DFT results

reduced-density amorphous InGaZnO₄ (ρ = 4.75 g cm⁻³), O atom (bonded to 2 In and 2 Zn; 3.75 Å from the defect) at interstitial H (charge -1; as a hydroxyl; nearest metals Ga at 2.4 Å, Zn at 2.6 Å, In at 2.8 Å, Zn at 3.3 Å and Zn at 3.4 Å); r²SCAN (remark: such values missed their lab check; a learned potential made the glass; metals trap two of the electrons, and in HSE06 such forms are almost never as stable as charge +1; includes a lasting rearrangement of the glass); ¹⁷O C_Q: 1.49 MHz; asymmetry parameter η of the electric field gradient tensor: 0.74